Task: estimate the ωB97M-V/SMD//B3LYP-D4 with no outer waters result for the [Sb(OH)5(H2O)] species in an aqueous medium (octahedrally coordinated, singlet spin state).
Answer: WBI_min(Sb–OH) 0.60, highest WBI among the Sb–OH bonds 0.62 and Sb–OH₂ bond order (Wiberg) 0.26